First-principles data

Q: What does HSEsol give for Ge2 Si9 Sn1 (P31m, trigonal) (remark: doubtful: it includes the strain energy of another functional's geometry)?
A: The alloy formation enthalpy from the P3m1 parent compounds SnSi3 and GeSi3 is -2.476 meV per atom.